[r²SCAN+rVV10] wurtzite GaN with In on 8.33% of the cation sites, (0001) film at +3% biaxial strain, one quasi-random Ga44In4N48 cell, uniform polarization reversal through the layered hexagonal structure: anion switching displacement relative to the cations (mean) = 1.187 Å, path-averaged Z* per anion = -3.07 e
[r²SCAN+rVV10] polar Pca2₁ HfO2 with cation-site fractions of 6.25% Y and 6.25% Ta, (001) film, -2% biaxial strain, Hf28Y2Ta2O64 SQS cell, homogeneous polarization switching via the tetragonal phase: anion switching displacement relative to the cations (mean) = 0.595 Å, path-averaged Z* per anion = -2.02 e
[r²SCAN+rVV10] wurtzite GaN with Mg on 16.7% of the cation sites and Zr on 16.7% of the cation sites, (0001) film at -2% biaxial strain, one quasi-random Ga32Mg8Zr8N48 cell, uniform polarization reversal through the layered hexagonal structure: anion switching displacement relative to the cations (mean) = 1.310 Å, path-averaged Z* per anion = -2.92 e
[r²SCAN+rVV10] polar orthorhombic (Pca21) HfO2 with Ca on 6.25% of the cation sites and compensating vacancies on 3.12% of the O sites, uniform cation-plane-crossing switching path through Pbcm (oxygen crosses), (111) film, ε_biax = +2%, one quasirandom Hf30Ca2O62 cell: anion switching displacement relative to the cations (mean) = 0.747 Å, path-averaged Z* per anion = -2.00 e
[r²SCAN+rVV10] Li-Hf co-doped wurtzite AlN with 2.08% Li and 4.17% Hf on the cation sites, σ = 0, Al45Hf2LiN48 SQS (one configuration), homogeneous P reversal, wurtzite → h-BN-like → inverted wurtzite: anion switching displacement relative to the cations (mean) = 1.164 Å, path-averaged Z* per anion = -2.97 e
[r²SCAN+rVV10] ZrO2 in space group Pca2₁ (No. 29), biaxial strain -2% in the (101) film plane, domain-wall-free switching along the path that swaps polar and spacer layers: anion switching displacement relative to the cations (mean) = 0.610 Å, path-averaged Z* per anion = -1.99 e
[r²SCAN+rVV10] polar orthorhombic (Pca21) ZrO2 with In on 6.25% of the cation sites and compensating vacancies on 1.56% of the O sites, (001) film, 0% biaxial strain, Zr30In2O63 SQS cell, homogeneous polarization switching via the tetragonal phase: anion switching displacement relative to the cations (mean) = 0.542 Å, path-averaged Z* per anion = -1.97 e
[r²SCAN+rVV10] Pca2₁ Hf0.5Zr0.5O2 with 12.5% Ti on the cation sites, (111) film, +2% biaxial strain, Hf14Zr14Ti4O64 SQS cell, homogeneous polarization switching via the tetragonal phase: anion switching displacement relative to the cations (mean) = 0.467 Å, path-averaged Z* per anion = -1.94 e
[r²SCAN+rVV10] polar orthorhombic (Pca21) Hf0.5Zr0.5O2 with Sr on 3.12% of the cation sites and compensating vacancies on 1.56% of the O sites, (001) film, +1% biaxial strain, Zr16Hf15SrO63 SQS cell, homogeneous polarization switching via the tetragonal phase: anion switching displacement relative to the cations (mean) = 0.511 Å, path-averaged Z* per anion = -1.92 e
[r²SCAN+rVV10] polar orthorhombic (Pca21) Hf0.5Zr0.5O2 with Ca on 6.25% of the cation sites and compensating vacancies on 3.12% of the O sites, uniform cation-plane-crossing switching path through Pbcm (oxygen crosses), (111) film, ε_biax = +2%, one quasirandom Hf15Zr15Ca2O62 cell: anion switching displacement relative to the cations (mean) = 0.753 Å, path-averaged Z* per anion = -1.99 e
[r²SCAN+rVV10] Sr-doped polar orthorhombic (Pca2_1) Hf0.5Zr0.5O2 with Sr on 3.12% of cation sites, compensating vacancies on 1.56% and uncompensated vacancies on 1.56% of the O sites, fully relaxed, one Zr16Hf15SrO62 SQS, uniform shift-across (SA) switching path through Pbcm, O passing through the cation planes: anion switching displacement relative to the cations (mean) = 0.710 Å, path-averaged Z* per anion = -2.02 e
[r²SCAN+rVV10] polar Pca2₁ HfO2 with cation-site fractions of 6.25% Mg and 12.5% Ta, zero pressure, single Hf26Ta4Mg2O64 SQS realization, uniform (no nucleation or domain walls) switching through the tetragonal phase (remark: the tetragonal structure is distorted): anion switching displacement relative to the cations (mean) = 0.552 Å, path-averaged Z* per anion = -1.95 e
[r²SCAN+rVV10] polar Pca2₁ ZrO2 with cation-site fractions of 6.25% Zn and 6.25% W, fully relaxed, one Zr28Zn2W2O64 SQS, uniform shift-across (SA) switching path through Pbcm, O passing through the cation planes: anion switching displacement relative to the cations (mean) = 0.720 Å, path-averaged Z* per anion = -2.00 e
[r²SCAN+rVV10] ZrO2 in the polar orthorhombic phase (space group Pca2_1, No. 29) with uncompensated V_O on 1.56% of O sites, (001) film at +2% biaxial strain (Zr32O63 cell), homogeneous polar-to-reversed-polar path via tetragonal symmetry: anion switching displacement relative to the cations (mean) = 0.551 Å, path-averaged Z* per anion = -1.89 e
[r²SCAN+rVV10] polar Pca2₁ Hf0.5Zr0.5O2 with cation-site fractions of 6.25% Ba and 6.25% W, fully relaxed, one Hf14Zr14Ba2W2O64 SQS, uniform shift-across (SA) switching path through Pbcm, O passing through the cation planes: anion switching displacement relative to the cations (mean) = 0.849 Å, path-averaged Z* per anion = -2.02 e
[r²SCAN+rVV10] Pca2₁ ZrO2 with 12.5% Ce on the cation sites, uniform cation-plane-crossing switching path through Pbcm (oxygen crosses), (001) film, ε_biax = 0%, one quasirandom Zr28Ce4O64 cell: anion switching displacement relative to the cations (mean) = 0.760 Å, path-averaged Z* per anion = -2.03 e